Computed values

Compound  Symmetry  System  Functional  Remark  Result
CH3CH(CH2)NC(CH3)NCH(CH3)CH3(ads) → CH3CH(CH)NC(CH3)NCH(CH3)CH3(ads) + H(ads) on the Co(0001) surface  -  -  optB88-vdW//rev-vdW-DF2  not checked against measurements  reaction energy for separately adsorbed reactants and products -0.08 eV
non-crystalline SiO2 with 4.1 surface OH groups per square nanometer  -  reaction [C2F3O2]* + Ru(EtCp)2 → EtCp* + [C2F3O2]Ru(EtCp) (Ru(EtCp)2 = bis(ethylcyclopentadienyl)ruthenium) at a full inhibitor layer of CF3COOH (bound by CF3COOH + OH* → C2O2F3* + H2O; 3.4 per nm²), 1.45 nm² cell, gas at 10 Pa  transition-state theory on ωB97M-V//r2SCAN+rVV10  not checked against measurements; crowded by its periodic images; from a constrained structure, not a true saddle; one patch of a glass that a learned potential made; the slab has a lower form; with estimated vibrations  log10 of the site-normalized net reaction rate in s⁻¹ at 150 °C, with competing channels neglected -37.7; log10 of the site-normalized net reaction rate in s⁻¹ at 250 °C, with competing channels neglected -31.1; log10 of the site-normalized net reaction rate in s⁻¹ at 350 °C, with competing channels neglected -26.6
atomistic model 3 of SiO2 on the (001) surface of silicon  -  O atom (bonded to 2 Si at 1.63 to 1.65 Å with an angle of 133°; 3.0 Å from the defect's centre; 1.4 Å into the amorphous SiO2 from the interface) at a Si dangling bond (backed by three Si, a centre of the Pb family) with P in place of the Si (charge 0; 0.8 Å into the Si from the interface) in a stack  HSE06 ΔSCF  atoms' shifts narrowly missed their lab check; one small model of the interface  oxygen 1s binding energy minus its average over the interior of the amorphous SiO2 lacking the defect -0.77 eV
substrate-free cubic CeO2 film (Fm-3m fluorite phase, (100) orientation, 6 cation layers)  -  with 2 H2O taken up on each face per 29 Å² cell  r2SCAN+rVV10  not checked against measurements; sensitive to the arrangement of H; the k-mesh can miss a band edge  electron affinity from the bulk CBM, averaged over both surfaces 4.10 eV
unsupported (001) nanosheet comprising 8 cationic layers of orthorhombic Pca21-Hf0.5Zr0.5O2  -  polar axis c, Hf and Zr in alternate planes, with 1 × (F⁻ added on the positive face and O replaced by F on the negative face) per 26 Å² cell  r2SCAN+rVV10  not checked against measurements; the k-mesh can miss a band edge  ionization energy I at the face with positive polarization charge 6.56 eV; ionisation energy I of the surface with negative bound charge 7.33 eV; EA of the positively polarized surface 2.68 eV; EA of the negatively polarized surface 3.45 eV; calculated band gap (counting any surface states) 3.88 eV
Ir  Fm-3m, cubic  F_i, most stable site, F next to 4 Ir  r2SCAN  -  F LVM energy (lowest of 3 modes, fixed host) 61 meV; second-lowest of the three local vibrational mode energies of F (host atoms fixed) 61 meV; highest of the three localised-mode energies of fluorine (frozen host) 61 meV
silicon vacancy near the interface between SiO2 and Si0.75Ge0.25(001) strained to the Si lattice  -  4.8 Å into the Si0.75Ge0.25 from interface 2, at a site bonded to 1 Ge + 3 Si  HSE06  one site in one model; a nearby site is lower; a lower state of another sort isn't counted; this method missed its lab check  (0/-1) charge transition level above the VBM of Si0.75Ge0.25 0.52 eV; E_CBM(Si0.75Ge0.25) − ε(0/-1) 0.39 eV; (0/-1) charge transition level above the VBM of amorphous SiO2 4.93 eV; CTL (0/-1) depth below the a-SiO2 CBM 2.55 eV
bare Mo(110) surface  -  surface Mo atom (bonded to H and 10 Mo; level with the adsorbate-free surface's top heavy atom; one of 2 alike) beside reacted H2 (split into 2 × H (on Mo)), coverage 0.89 per nm²  r2SCAN on r2SCAN+rVV10 geometries  other products may be lower  ground-state partial charge on Mo from Bader analysis 0.10 e; atoms-in-molecules (AIM) charge on Mo with the core vacancy present and its charge counted -0.34 e
amorphous oxide with a metal composition of In:Ga:Zn = 1:1:2  -  O atom (bonded to 4 Zn at 1.94 to 2.01 Å), defect-free, quenched sample 3  r2SCAN  such values missed their lab check; a learned potential made the glass; the sign means little, as η is near 1  nuclear quadrupole coupling constant C_Q of ¹⁷O -1.75 MHz; asymmetry parameter of the nuclear quadrupole interaction 0.96
rock salt AlN with Zn on 16.7% of the cation sites and Hf on 16.7% of the cation sites  -  stress-free, one quasi-random Al32Zn8Hf8N48 cell  HSE06 on r2SCAN+rVV10 geometries  this method missed its lab check  calculated band gap (counting any defect levels) 2.81 eV
N replacing O in the TiN(001)/m-HfO2(010)/TiN(001) MIM stack  -  10.0 Å from the electrode's outer plane at interface 1, in the monoclinic HfO2, at a site bonded to 3 Hf, 9.4×10¹³ per cm²  r2SCAN  one site in one model; not checked against measurements  defect formation energy for electrons exchanged with the electrode Fermi level, with respect to N2 and O2 molecules 3.20 eV
gaseous TaCl2  -  name: tantalum dichloride  ωB97X-D3(BJ)  a ground state's spin is unsure  Hirshfeld atomic charge of Ta 0.37 e; Hirshfeld (stockholder) charge of each Cl atom -0.18 e; Hirshfeld N_α − N_β for the Ta atom 2.94; Hirshfeld spin population per Cl atom 0.03
SiI3CH2CHCH2 adsorbed on Ni-terminated δ-Ni2Si(100) (axes b < a < c)  -  -  RPBE//rev-vdW-DF2  the same calculation in rev-vdW-DF2 missed its lab check; some starts fell apart, so it may be short-lived  surface binding energy of the adsorbate, E_b (negative if bound) -0.75 eV; formation energy w.r.t. CH4(g) + SiH4(g) + HI(g) + H2(g) 0.73 eV
the gas-phase dissociative ionization e⁻ + EtCpH → C7H9 (SMILES C[CH]C1=CC=CC1) + H⁺ + 2 e⁻  -  parent molecule: 1-ethylcyclopentadiene  ωB97M-V//ωB97X-D3(BJ)  -  thermochemical threshold at 0 K 16.79 eV
BN  F-43m, cubic  C_B, charge 0, spin 1/2, about C3v symmetry, nucleus: N with 4 B at 1.55 to 1.56 Å, 3.75 Å from the atom with the most spin, mean of 3 alike  HSE06  this charge is never the stable one  ¹⁴N Fermi contact hyperfine constant 5.42 MHz; nitrogen-14 anisotropic hyperfine parameter (A∥ − a)/2 0.29 MHz; ¹⁴N quadrupole coupling constant e²qQ/h 0.06 MHz; atomic spin population (Voronoi partitioning) 0.005 electrons; s contribution to the site's PAW-sphere spin magnetisation 0.002 electrons; p-orbital spin population in the atom's PAW sphere 0.003 electrons
SiO2/Si0.5Ge0.5(001) with the substrate at its relaxed lattice constant  -  O atom (bonded to 2 Si at 1.63 to 1.67 Å with an angle of 117°; 3.1 Å from the defect's centre; 0.4 Å into the amorphous SiO2 from the interface) at a Ge dangling bond (backed by two Si and one Ge) (charge +1; 1.7 Å into the Si0.5Ge0.5 from the interface) in a stack  HSE06 ΔSCF  atoms' shifts narrowly missed their lab check; one small model of the interface; the alloy is an ordered stand-in  O 1s core-level shift (CLS) referenced to the same atom in the defect-free cell 0.48 eV
AlN  P63mc, hexagonal  nitrogen recoil atom, wurtzite structure, bonded to 4 Al, 192-atom cell at 0 K, kicked about 3° off [10-10], 59° from pointing at a bonded neighbour, on a line that passes 0.5 Å from the Al atom 3.6 Å ahead, one trajectory after a recoil of 15.7 eV  r2SCAN  not checked against measurements  excess energy of the relaxed damaged cell over the undamaged cell 9.44 eV
bare W(110)  -  reaction [CH3S]* + Hf(NMe2)4 → NMe2* + [CH3S]Hf(NMe2)3 (Hf(NMe2)4 = tetrakis(dimethylamido)hafnium) at a full inhibitor layer of methanethiol (bound by MeSH → CH3S* + ½ H2; 8.1 per nm²), less one molecule per cell,, 1.48 nm² cell, gas at 10 Pa  transition-state theory on optB88-vdW//r2SCAN+rVV10  not checked against measurements; an inhibitor lifts off the surface, over an unknown barrier; from a constrained structure, not a true saddle; the final products' energy is unknown; the reference layer relaxed to a lower form; with estimated vibrations  log10 of the site-normalized net reaction rate in s⁻¹ at 150 °C, with competing channels neglected -35.3; log10 of the site-normalized net reaction rate in s⁻¹ at 250 °C, with competing channels neglected -29.9; log10 of the site-normalized net reaction rate in s⁻¹ at 350 °C, with competing channels neglected -26.2
TiO2 crystallized in the anatase phase  -  (101) film at +0.5% biaxial strain, space group C2/m, the ideal anatase cell's axes  r2SCAN+rVV10  not checked against measurements  unit-cell edge length a 3.763 Å; length of lattice vector b 3.794 Å; unit-cell edge length c 9.561 Å; V/Z 34.12 Å³; maximum lattice angle deviation from 90° 0.4 deg
substitutional As on one Al site 4.0 Å below the Al-terminated Al3Ta(110) surface  -  -  RPBE on rescaled rev-vdW-DF2 geometries  the same calculation in rev-vdW-DF2 missed its lab check on pure metals  substitution energy E_sub with AsH3 gas minus 3/2 H2 as the As reservoir and solid Al as the Al reservoir 0.63 eV
bare Si(100), with buckled dimers (p(2×2))  -  Br atom (bonded to Si of the surface) of reacted HBr (split into Br (on Si) and H (on Si)), coverage 0.85 per nm²  HSE06 ΔSCF on r2SCAN+rVV10 geometries  not checked against measurements; other products may be lower  Br 3d5/2 core-level shift with respect to H-bound Br in gaseous HBr -3.23 eV
In2O3 with an amorphous structure  -  O atom (bonded to 3 In; 2.52 Å from the defect) at interstitial H (charge -1; as a hydroxyl; nearest metals In at 2.2 Å, In at 2.4 Å, In at 2.5 Å, In at 3.0 Å and In at 3.4 Å)  HSE06 on r2SCAN geometries  such values missed their lab check; a learned potential made the glass; it may ionize in a larger cell; metals trap two of the electrons, and in HSE06 such forms are almost never as stable as charge +1  nuclear quadrupole coupling constant C_Q of ¹⁷O 4.47 MHz
the aqueous cleavage of the Ti-N bond of Ti(NH2)3-NHTi(NH2)3 (a cluster model of a nitrogen-rich nitride of Ti) by OH⁻  -  3 further explicit waters, etchant at 1 mol/L, hydrolysis  r2SCAN-D4/SMD//B3LYP-D4  this method missed its lab check; the change with temperature is unreliable; the metal has fewer neighbors than in many solids, so may react far more easily than its film; the metal may hold too few waters; ωB97M-V's barriers on metals are below measured ones; forms with a further bridge, which can be much lower, were left out  log10 of the reaction rate per bond in 1/s from the Eyring equation at 80 °C with 1 M etchant 8.5
bare (0001) surface of α-Al2O3  -  C atom (bonded to 3 H and C; one of 2 alike) of intact adsorbed GaEt3, coverage 0.73 per nm²  r2SCAN ΔSCF on r2SCAN+rVV10 geometries  not checked against measurements; at best metastable, as a reacted form is lower  ΔBE(C 1s) vs. C bonded to 3 H and C in GaEt3(g) -0.58 eV; initial-state part of the C 1s shift (relative to C bonded to 3 H and C in gaseous GaEt3) 0.33 eV; final-state (screening) part of the C 1s shift (relative to C bonded to 3 H and C in gaseous GaEt3) -0.91 eV
InGaZnO4 with an amorphous structure  -  O atom (bonded to 1 In and 3 Zn; 2.53 Å from the defect) at interstitial H (charge +1; as a hydroxyl; nearest metals Zn at 2.4 Å, Zn at 2.5 Å, Zn at 2.5 Å, In at 2.7 Å and Ga at 2.9 Å)  r2SCAN  such values missed their lab check; a learned potential made the glass  nuclear quadrupole coupling constant C_Q of ¹⁷O 2.86 MHz; asymmetry parameter of the nuclear quadrupole interaction 0.57
the aqueous cleavage of the Si-O bond of Si(OH)3-OSi(OH)3 (a cluster model of SiO2) by HF with H3PO4  -  3 further explicit waters, etchant at 1 mol/L, its parts already together, associative path  ωB97M-V/C-PCM//B3LYP-D4  this method missed its lab check; the change with temperature is unreliable  log10 of the reaction rate per bond in 1/s from the Eyring equation at 80 °C with the preassociated etchant complex at 1 M 1.3; log10 of the reaction rate per bond in 1/s from the Eyring equation at 160 °C with the preassociated etchant complex at 1 M 1.1
Nb2 cluster adsorbed on clean TiN(100)  -  lowest form found, unreacted with the surface  r2SCAN+rVV10  this method missed its lab check  energy released per atom when isolated adatoms aggregate into the cluster (positive if exothermic) 1.27 eV; detachment energy of one atom to an isolated adatom 2.54 eV; E_f/atom, referenced to the bulk metal 2.25 eV; per-atom atomization energy of the supported cluster, to free atoms and the bare surface 4.51 eV
SiFI(ads) → SiI(ads) + F(ads) on Si-terminated Mo3Si(110)  -  -  rev-vdW-DF2  a lower path, on which other bonds change too, may exist; the barrier may be too low, as DFT didn't follow the whole path  F-Si bond length in the transition state (breaking bond) 2.14 Å; rigid-slab imaginary frequency at the first-order saddle point, given as a positive number 116 1/cm; transition-state net Bader charge of the adsorbate -0.79 e; E_ZPE(TS) − E_ZPE(IS) -0.03 eV
bare Ru(0001)  -  reaction HfCpCl3 → C5H4Cl3Hf* + H* (by C-H scission; HfCpCl3 = trichloro(cyclopentadienyl)hafnium), 1.01 nm² cell, gas at 10 Pa  transition-state theory on r2SCAN+rVV10  this method missed its lab check on sticking probabilities; the adsorbed molecule has a nearly broken bond  k_B T² d ln k/dT for the reaction from the adsorbed state at 250 °C 0.97 eV; log₁₀ of the Arrhenius prefactor for the surface reaction starting from the adsorbed state, in s⁻¹, at 250 °C 13.0; log k (base 10, k in s⁻¹) for the surface reaction from the adsorbed state at 250 °C 3.7
gas-phase reaction Zn(acac)2(NCMe) → Zn(acac)2 + MeCN  -  NCMe: acetonitrile, acac: acetylacetonato  PBE0-D3(BJ)  not checked against measurements; a ligand is only loosely held  bond-breaking enthalpy at 298 K 22.7 kJ mol⁻¹; reaction entropy at a temperature of 298 K and a pressure of 1 bar 123 J/(mol K)
gas-phase reaction BH2Br → BBr + H2  -  -  transition-state theory on PBE0-D3(BJ) with Lindemann falloff  the same calculation in ωB97M-V missed its lab check on main-group rates  log10 k (s⁻¹) at 300 °C in 100 Pa N2 -22.2
the gas-phase reaction ZnI2 + H2O → ZnI(OH) + HI  -  -  transition-state theory on r2SCAN-D4//ωB97M-V  not checked against measurements; the saddle lies below the separated products; the barrier from the reactants' complex may be much higher  log10 of the effective first-order rate constant in s⁻¹ for 100 Pa of coreactant at 200 °C -4.3; log10 of the effective first-order rate constant in s⁻¹ for 100 Pa of coreactant at 300 °C -2.8; log10 of the effective first-order rate constant in s⁻¹ for 100 Pa of coreactant at 400 °C -1.7